Relaxed structures from a DFT study of C on O's site next to Ge on Zr's site in ZrO2 (P21/c); on the O site with 4 Zr at a mean 2.21 Å

They can include metastable forms, forms that only their symmetry keeps from distorting, and reference structures, such as a clean host or a free molecule. Many lattices were held, and may come from another functional. Learned potentials proposed many of the starting structures, and made any amorphous part.

A supercell with the defect (1 C, 1 Ge, 95 O and 47 Zr atoms, charge +1, net moment 1 μB), relaxed in HSE06:
144
Lattice="-4.2917 -10.4497 -5.2508 4.2917 -10.4497 5.2508 -11.1685 5.2249 5.2802" pbc="T T T"
Zr -3.291 -10.163 -3.798
O -4.909 -9.241 -2.767
O -4.514 -6.625 -2.513
C -4.665 -12.924 -2.217
O -2.645 -14.799 -1.789
O -7.775 -9.588 -1.793
O -2.62 -9.602 -1.837
O -2.633 -4.346 -1.83
Zr -6.102 -10.728 -1.484
Zr -6.079 -5.464 -1.535
Zr -8.969 -8.065 -1.077
Zr -3.82 -8.085 -1.098
Ge -3.355 -13.379 -0.921
O -2.087 -17.4 -0.79
O -7.308 -12.167 -0.764
O -2.021 -12.21 -0.782
O -2.101 -6.955 -0.799
O -7.271 -6.935 -0.788
O -12.425 -6.931 -0.748
O -0.197 -19.591 -0.155
O -0.23 -14.402 -0.117
O -10.535 -9.178 -0.103
O -0.221 -9.171 -0.124
O -5.397 -9.146 -0.14
O -10.534 -3.952 -0.09
O -5.412 -3.965 -0.129
O -0.23 -3.955 -0.121
O -5.46 -14.513 -0.018
O -10.081 -6.497 0.143
O -4.925 -6.495 0.122
O -4.992 -11.628 0.161
O -3.056 -13.925 0.758
O -8.203 -8.73 0.809
O -3.051 -8.729 0.793
O -13.327 -3.488 0.802
O -8.201 -3.513 0.799
O -3.095 -3.509 0.758
Zr -1.434 -2.363 0.963
Zr -1.339 -18.088 1.093
Zr -6.451 -12.867 1.086
Zr -11.636 -7.626 1.127
Zr -6.485 -7.619 1.105
Zr -1.358 -7.589 1.11
Zr -11.603 -2.369 1.119
Zr -6.494 -2.392 1.112
Zr -1.258 -12.803 1.161
Zr -4.3 -15.487 1.539
Zr 0.925 -15.464 1.52
Zr -9.377 -10.236 1.542
Zr -4.257 -10.231 1.523
Zr 0.921 -10.192 1.528
Zr -9.388 -5.007 1.54
Zr -4.266 -5.018 1.533
Zr 0.938 -5.018 1.522
Zr -4.246 0.215 1.534
O -2.533 -16.567 1.812
O -2.518 -11.339 1.828
O -7.687 -6.121 1.846
O -2.529 -6.087 1.84
O -2.474 -0.853 1.829
O -7.69 -11.363 1.857
O -12.845 -6.137 1.872
O -7.689 -0.897 1.855
O -0.655 -14.332 2.502
O -10.966 -9.115 2.534
O -5.813 -9.109 2.51
O -0.65 -9.061 2.514
O -10.973 -3.886 2.53
O -5.825 -3.887 2.511
O -0.745 -3.717 2.485
O -5.797 1.341 2.522
O -5.821 -14.335 2.556
O -5.358 -17.014 2.767
O -10.516 -11.789 2.765
O -5.343 -11.801 2.765
O -0.199 -11.776 2.756
O -10.504 -6.569 2.774
O -5.358 -6.572 2.758
O -0.214 -6.485 2.775
O -10.508 -1.343 2.773
O -5.353 -1.344 2.758
O -8.642 -14.784 3.45
O -3.466 -14.76 3.383
O -8.634 -9.559 3.44
O -3.481 -9.546 3.436
O 1.68 -9.531 3.414
O -8.642 -4.328 3.441
O -3.499 -4.329 3.426
O -8.628 0.912 3.438
Zr -6.914 -10.679 3.727
Zr -1.786 -10.655 3.741
Zr -12.038 -5.42 3.742
Zr -6.931 -5.449 3.742
Zr -6.92 -0.222 3.742
Zr -6.928 -15.89 3.755
Zr -12.045 -10.679 3.776
Zr -1.808 -5.45 3.809
Zr -12.083 -0.223 3.754
Zr -9.812 -13.259 4.14
Zr 0.431 -13.301 4.135
Zr -4.67 -13.288 4.158
Zr -9.82 -8.064 4.17
Zr -4.692 -8.066 4.166
Zr 0.468 -8.037 4.162
Zr -9.827 -2.826 4.175
Zr -4.698 -2.847 4.17
Zr -9.826 2.389 4.18
O 2.155 -12.15 4.381
O -8.106 -12.157 4.487
O -2.956 -12.162 4.467
O -8.117 -6.95 4.477
O -2.979 -6.938 4.491
O -8.126 -1.702 4.484
O -6.246 -9.179 5.146
O -1.087 -9.195 5.145
O -6.266 -3.955 5.143
O -10.927 -11.713 5.394
O -5.773 -11.715 5.393
O -0.623 -11.727 5.387
O -0.629 -6.559 5.403
O -10.93 -6.477 5.417
O -5.789 -6.495 5.396
O -10.94 -1.259 5.415
O -5.798 -1.267 5.39
O -10.969 3.996 5.442
O -9.075 -8.726 6.079
O -3.913 -8.742 6.057
O 1.246 -8.74 6.052
O -9.067 -3.48 6.071
O -3.929 -3.514 6.064
O -9.063 1.707 6.077
Zr -7.354 -7.61 6.379
Zr -2.21 -7.635 6.382
Zr -7.347 -2.388 6.365
Zr -5.105 -10.221 6.797
Zr -5.098 -5.005 6.791
O -8.542 -11.347 7.107
O -8.532 -6.082 7.084
O -3.399 -6.134 7.118
O -8.554 -0.875 7.118
O -6.676 -9.107 7.78
O -6.667 -3.875 7.763
O -6.226 -6.569 8.04
Zr -7.777 -5.41 8.981
